According to DD-RSH-CAM, O on C's site in C (space group Fd-3m) has a trap level E_t − E_v (2+/+) of 0.48 eV, a trap depth E_c − E_t (2+/+) of 5.08 eV, a trap level E_t − E_v (+/0) of 2.15 eV, a trap depth E_c − E_t (+/0) of 3.41 eV, a trap level E_t − E_v (0/−) of 4.29 eV and a trap depth E_c − E_t (0/−) of 1.27 eV. Measurements on C60 (Fm-3m) find a defect level below the conduction band of 0.3 eV (film, for O, acceptor-like recombination centre).